Computed values

adsorption of O₂ on fluorinated wurtzite ZnO(0001) carrying 5.6 bridging F per square nanometre, coverage 0.92 per nm², intact / r2SCAN+rVV10 (remark: the slab has an unscreened polarization field) / deformation energy of the surface: 0.00 eV / deformation energy of the adsorbate: 0.00 eV / interaction energy of the deformed adsorbate and surface: -0.27 eV / nonlocal dispersion term of the adsorption energy: -0.13 eV / zero-point energy change on adsorption: 0.02 eV / highest harmonic wavenumber of the adsorbate: 1590 cm-1
SiH2(NEt2)2 adsorbed on α-cristobalite SiO2(101) with 4.9 F per nm², coverage 0.61 per nm², intact / r2SCAN+rVV10 / deformation energy of the surface: 0.01 eV / deformation energy of the adsorbate: 0.02 eV / interaction energy of the deformed adsorbate and surface: -0.64 eV / nonlocal dispersion term of the adsorption energy: -0.44 eV
MeOH adsorbed on hydroxylated tetragonal SrTiO3(001), SrO-ended, with 3.3 OH that bridge two Sr and 3.3 lattice OH per nm², coverage 0.83 per nm², intact / r2SCAN+rVV10 (remark: the real surface's reconstruction is left out; the surface is metastable, as it has a lower form) / deformation energy of the surface: 0.22 eV / deformation energy of the adsorbate: 0.06 eV / interaction energy of the deformed adsorbate and surface: -1.37 eV / nonlocal dispersion term of the adsorption energy: -0.19 eV / zero-point energy change on adsorption: 0.05 eV / highest harmonic wavenumber of the adsorbate: 3106 cm-1
HfCp(NMe2)3 adsorbed on hydroxylated monoclinic ZrO2(-111), with 4.5 bridging OH per nm², coverage 0.75 per nm², intact / r2SCAN+rVV10 (remark: partly dissociated, with a bond stretched by over 18%; at best metastable, as a reacted form is lower in r2SCAN+rVV10; a bond of the surface opens) / deformation energy of the surface: 1.22 eV / deformation energy of the adsorbate: 3.79 eV / interaction energy of the deformed adsorbate and surface: -6.79 eV / nonlocal dispersion term of the adsorption energy: -1.06 eV
C₂H₆ on the bare aluminum (111) surface, coverage 0.91 per nm², intact / r2SCAN+rVV10 / deformation energy of the surface: 0.00 eV / deformation energy of the adsorbate: 0.00 eV / interaction energy of the deformed adsorbate and surface: -0.18 eV / nonlocal dispersion term of the adsorption energy: -0.12 eV
Hf(NMe2)4 adsorbed on diamond(111), with one H on each top C atom, coverage 1.14 per nm², intact / r2SCAN+rVV10 / deformation energy of the surface: 0.00 eV / deformation energy of the adsorbate: 0.08 eV / interaction energy of the deformed adsorbate and surface: -0.73 eV / nonlocal dispersion term of the adsorption energy: -0.67 eV
HN(CH3)2 on clean Ni(100), coverage 1.04 per nm², intact / r2SCAN+rVV10 / deformation energy of the surface: 0.12 eV / deformation energy of the adsorbate: 0.03 eV / interaction energy of the deformed adsorbate and surface: -1.70 eV / nonlocal dispersion term of the adsorption energy: -0.34 eV
SiMe3(NHSiMe3) adsorbed on GaN(0001), with OH on three in four of the top Ga atoms and H2O on the rest, coverage 0.95 per nm², intact / r2SCAN+rVV10 (remark: the slab has an unscreened polarization field; the surface is metastable, as it has a lower form) / deformation energy of the surface: 0.03 eV / deformation energy of the adsorbate: 0.05 eV / interaction energy of the deformed adsorbate and surface: -0.69 eV / nonlocal dispersion term of the adsorption energy: -0.47 eV
WF₆ adsorbate on hydroxylated α-phase Al₂O₃(11̄02) with surface densities of 4.1 nm⁻² terminal OH and 4.1 nm⁻² bridging OH, coverage 0.82 per nm², intact / r2SCAN+rVV10 (remark: a bond of the surface opens) / deformation energy of the surface: 1.94 eV / deformation energy of the adsorbate: 3.70 eV / interaction energy of the deformed adsorbate and surface: -8.40 eV / nonlocal dispersion term of the adsorption energy: -0.57 eV
acetic acid adsorbed on bare Ge(111), with adatoms and rest atoms (2×2), coverage 0.60 per nm², intact / r2SCAN+rVV10 (remark: at best metastable, as a reacted form is lower in r2SCAN+rVV10) / deformation energy of the surface: 0.01 eV / deformation energy of the adsorbate: 0.02 eV / interaction energy of the deformed adsorbate and surface: -0.51 eV / nonlocal dispersion term of the adsorption energy: -0.22 eV
WCl₅ on the clean bixbyite In₂O₃(111) surface, coverage 0.56 per nm², intact / r2SCAN+rVV10 (remark: the gap nearly closes, so it's sensitive to the cell and method; at best metastable, as a reacted form is lower in r2SCAN+rVV10) / deformation energy of the surface: 2.25 eV / deformation energy of the adsorbate: 2.07 eV / interaction energy of the deformed adsorbate and surface: -7.55 eV / nonlocal dispersion term of the adsorption energy: -0.61 eV / zero-point energy change on adsorption: 0.02 eV / highest harmonic wavenumber of the adsorbate: 382 cm-1
CF₂ adsorbed on Co(0001) bearing a monolayer H overlayer in fcc hollows, coverage 1.19 per nm², intact / r2SCAN+rVV10 (remark: at best metastable, as a reacted form is lower in r2SCAN+rVV10) / deformation energy of the surface: 1.08 eV / deformation energy of the adsorbate: 0.10 eV / interaction energy of the deformed adsorbate and surface: -2.58 eV / nonlocal dispersion term of the adsorption energy: -0.25 eV / zero-point energy change on adsorption: 0.07 eV / highest harmonic wavenumber of the adsorbate: 1052 cm-1